Crystal & Symmetry & Case & Theory & Incompressibility [GPa] \\
\hline
trigonal Zr3CrIn2C2 & P3m1 & - & DFT-PBEsol & 127 \\
hexagonal Ti4C2PSe & P-6m2 & - & MACE-MPA-0 (machine-learned potential) & 175 \\
rhombohedral Pd6S & R-3m & - & DFT-PBEsol & 185 \\
Pt3Pd2In & Fddd & - & PET-OMAD-S (machine-learned potential) & 206 \\
rhombohedral BaSrSbCl & R3m & - & DFT-PBEsol & 23 \\
tetragonal Nb8Tl & I4/mmm & - & DFT-r2SCAN & 164 \\
monoclinic ZrSn3S4Te4 & C2 & - & MACE-MPA-0 (machine-learned potential) & 25 \\
C4H6N2Se3 & P21/c & - & rVV10 & 12 \\
Cr2FeGaN & P4/mmm & - & MACE-MPA-0 (machine-learned potential) & 159 \\
trigonal In3AlGa2P3Sb3 & P31m & - & PET-MAD-S 1.6 (machine-learned potential) & 56 \\
tetragonal BaPd2Si2 & P4/nmm & - & DFT-PBEsol & 81 \\
tetragonal Pt2Li3 & I4/mmm & - & DFT-PBEsol & 45 \\
orthorhombic Ni3Fe2Co & Amm2 & - & PET-OMat-S (machine-learned potential) & 146 \\
orthorhombic InGaPSb & P2221 & - & optPBE-vdW & 48 \\
HfNi7 & P-6m2 & - & PET-OMat-S (machine-learned potential) & 187 \\
trigonal Cd2Sn4Se5Te & P3m1 & - & PET-OMAD-S (machine-learned potential) & 54 \\
Mg4LaGe3 & P4/mmm & - & DFT-r2SCAN & 61 \\
rhombohedral MgSc2SiS6 & R-3 & - & SevenNet-0 (machine-learned potential) & 59 \\
hexagonal Nb3Ni2 & P63/mmc & - & DFT-PBEsol & 180 \\
monoclinic K4Au4SnSi & C2 & - & PET-MAD-S 1.6 (machine-learned potential) & 29 \\
orthorhombic Pt10PbSi & Pmmm & - & DFT-r2SCAN & 228 \\
rhombohedral Ti2WCo6Ni3 & R3m & - & DFT-r2SCAN & 251 \\
tetragonal ordered AlP0.5As0.5 & P4/mmm & - & GFN1-xTB (tight binding) & 89 \\
trigonal Sc3Sb2Te & P-3m1 & keeping the Y3Sb2Te lattice & DFT-HSE06 & 34 \\